Computed values

* bare monoclinic HfO2(001), surface Hf atom (bonded to 4 O, and to 2 F of the adsorbate; 0.8 Å below the adsorbate-free surface's top heavy atom) beside reacted WF6 (split into F5OW (with O from the slab, on Hf) and F (on Hf)), coverage 0.95 per nm²: r2SCAN ΔSCF on r2SCAN+rVV10 geometries (remark: its lab check passed, but had no case like this; the surface is metastable, as it has a lower form; other products may be lower; less sure for a transition metal in a compound) Hf 4f7/2 core-level shift with respect to the substrate line 0.26 eV, initial-state Hf 4f7/2 chemical shift referenced to the substrate signal -0.03 eV, core-hole screening contribution to the Hf 4f7/2 BE shift relative to the substrate signal 0.29 eV